Calculated properties

hafnium tantalum vanadium carbide (Hf₂Ta₃VC₄) (space group No. 5)
functional: LDA
remark: doubtful: it includes the strain energy of another functional's geometry
energy of mixing from HfV2C2 and HfTa2C2 in the Immm structure: 19.92 meV/atom